According to PET-OMat-S (machine-learned potential), Hg2Zn5Se2Te5 [R3m] has a Voigt–Reuss–Hill shear modulus of 17.98 GPa, a VRH Young's modulus of 47.05 GPa, a second-order elastic constant C11 of 67.89 GPa, a second-order elastic constant C12 of 27.92 GPa, a second-order elastic constant C13 of 24.75 GPa and a second-order elastic constant C33 of 78.32 GPa.

According to PET-OMat-S (machine-learned potential), ordered YAs0.75P0.25 [Pm-3m] has a Voigt–Reuss–Hill shear modulus of 50.40 GPa, a VRH Young's modulus of 123.7 GPa, a second-order elastic constant C11 of 177.6 GPa, a second-order elastic constant C12 of 24.66 GPa, a second-order elastic constant C44 of 37.91 GPa and a Poisson's ratio from the Hill-averaged bulk and shear moduli of 0.227.

At the Stillinger-Weber (force field) level, Cd3STe2 [Imm2] shows a Voigt–Reuss–Hill shear modulus of 24.30 GPa, a VRH Young's modulus of 62.23 GPa, a Poisson's ratio from the Hill-averaged bulk and shear moduli of 0.280, a longitudinal wave velocity of the polycrystalline aggregate of 3.758 km/s, a polycrystalline transverse sound velocity of 2.076 km/s and an elastic Debye temperature θ_D of 220.1 K.

According to PET-MAD-S 1.6 (machine-learned potential), ordered Hg0.5Cd0.5S0.5Te0.25Se0.25 [P4/mmm] has a Voigt–Reuss–Hill shear modulus of 24.23 GPa, a VRH Young's modulus of 64.31 GPa, a second-order elastic constant C11 of 87.43 GPa, a second-order elastic constant C12 of 48.07 GPa, a second-order elastic constant C13 of 41.86 GPa and a second-order elastic constant C33 of 123.6 GPa.

According to MACE-MPA-0 (machine-learned potential), HfTa3SiC2 [Cmcm] has a Voigt–Reuss–Hill shear modulus of 103.3 GPa, a VRH Young's modulus of 273.5 GPa, a Poisson's ratio from the Hill-averaged bulk and shear moduli of 0.324, a longitudinal wave velocity of the polycrystalline aggregate of 5.484 km/s, a polycrystalline transverse sound velocity of 2.801 km/s and an elastic Debye temperature θ_D of 388.2 K.

At the PET-OMat-S (machine-learned potential) level, Fe2Co2Si [R-3m] shows a Voigt–Reuss–Hill shear modulus of 87.94 GPa, a VRH Young's modulus of 228.7 GPa, a second-order elastic constant C11 of 356.1 GPa, a second-order elastic constant C12 of 139.7 GPa, a second-order elastic constant C13 of 95.40 GPa and a second-order elastic constant C33 of 347.7 GPa.

According to GGA-PBEsol, Ba4SbAsBr2 [I-4m2] (cell parameters taken from Sr4SbAsBr2) has a Voigt–Reuss–Hill shear modulus of 19.18 GPa, a VRH Young's modulus of 51.03 GPa, a second-order elastic constant C11 of 146.6 GPa, a second-order elastic constant C12 of 14.53 GPa, a second-order elastic constant C13 of 11.89 GPa and a second-order elastic constant C33 of 92.28 GPa.

At the PET-OMat-S+D3(BJ) (machine-learned potential) level, ordered Mg0.5Hg0.5S0.875Se0.125 [P3m1] shows a Voigt–Reuss–Hill shear modulus of 15.59 GPa, a VRH Young's modulus of 42.78 GPa, a second-order elastic constant C11 of 77.55 GPa, a second-order elastic constant C12 of 48.95 GPa, a second-order elastic constant C13 of 39.86 GPa and a second-order elastic constant C33 of 88.35 GPa.

At the r²SCAN level, WRhCoCu [F-43m] (remark: doubtful: the cell is unstable against strain in DFT) shows a Voigt–Reuss–Hill shear modulus of 43.13 GPa, a VRH Young's modulus of 122.2 GPa, a second-order elastic constant C11 of 253.2 GPa, a second-order elastic constant C12 of 241.7 GPa, a second-order elastic constant C44 of 117.8 GPa and a Poisson's ratio from the Hill-averaged bulk and shear moduli of 0.417.

According to PET-OMAD-S (machine-learned potential), Pb4ZnSe4Te [P3m1] has a Voigt–Reuss–Hill shear modulus of 18.51 GPa, a VRH Young's modulus of 48.31 GPa, a Poisson's ratio from the Hill-averaged bulk and shear moduli of 0.305, a longitudinal wave velocity of the polycrystalline aggregate of 2.933 km/s, a polycrystalline transverse sound velocity of 1.553 km/s and an elastic Debye temperature θ_D of 168.3 K.

According to PET-MAD-S 1.6 (machine-learned potential), Nb3AlN [Cmcm] (cell parameters taken from Nb3GaN) has a Voigt–Reuss–Hill shear modulus of 108.3 GPa, a VRH Young's modulus of 276.7 GPa, a Poisson's ratio from the Hill-averaged bulk and shear moduli of 0.277, a longitudinal wave velocity of the polycrystalline aggregate of 6.909 km/s, a polycrystalline transverse sound velocity of 3.838 km/s and an elastic Debye temperature θ_D of 522.7 K.

At the PET-OMat-S (machine-learned potential) level, Ca8Zn6AlCd [Cmmm] shows a Voigt–Reuss–Hill shear modulus of 22.13 GPa, a VRH Young's modulus of 53.70 GPa, a Poisson's ratio from the Hill-averaged bulk and shear moduli of 0.213, a longitudinal wave velocity of the polycrystalline aggregate of 4.191 km/s, a polycrystalline transverse sound velocity of 2.530 km/s and an elastic Debye temperature θ_D of 282.6 K.

According to GFN1-xTB (tight binding), ordered Ga0.8Al0.2P0.6As0.4 [Imm2] has a Voigt–Reuss–Hill shear modulus of 35.51 GPa, a VRH Young's modulus of 90.01 GPa, a Poisson's ratio from the Hill-averaged bulk and shear moduli of 0.268, a hardness (Vickers, empirical estimate) of 5.361 GPa, a longitudinal wave velocity of the polycrystalline aggregate of 5.283 km/s and a polycrystalline transverse sound velocity of 2.976 km/s.

According to GGA-PBEsol, CuIn3As2Se2 [P-4m2] has a Voigt–Reuss–Hill shear modulus of 23.63 GPa, a VRH Young's modulus of 62.52 GPa, a second-order elastic constant C11 of 98.97 GPa, a second-order elastic constant C12 of 31.19 GPa, a second-order elastic constant C13 of 48.45 GPa and a second-order elastic constant C33 of 75.52 GPa.

At the SevenNet-l3i5 (machine-learned potential) level, Rb2K2CdBi2 [R-3m] shows a Voigt–Reuss–Hill shear modulus of 3.79 GPa, a VRH Young's modulus of 9.98 GPa, a second-order elastic constant C11 of 16.32 GPa, a second-order elastic constant C12 of 5.80 GPa, a second-order elastic constant C13 of 5.61 GPa and a second-order elastic constant C33 of 15.00 GPa.

At the MACE-MPA-0 (machine-learned potential) level, BaGeS2O8 [R-3m] shows a Voigt–Reuss–Hill shear modulus of 15.90 GPa, a VRH Young's modulus of 43.46 GPa, a second-order elastic constant C11 of 76.05 GPa, a second-order elastic constant C12 of 31.29 GPa, a second-order elastic constant C13 of 39.14 GPa and a second-order elastic constant C33 of 139.7 GPa.